Calculated properties

diamond(111), with one H on each top C atom, etch step (*C)2CH2 + H(g) → (*C)CH3 + *C• (H• breaking the C-C back bond; once the site has reacted with 1 H2), 0.88 nm² cell / r2SCAN+rVV10 (remark: its electronic state is in doubt) / length of the newly formed C-H bond in the product: 1.09 Å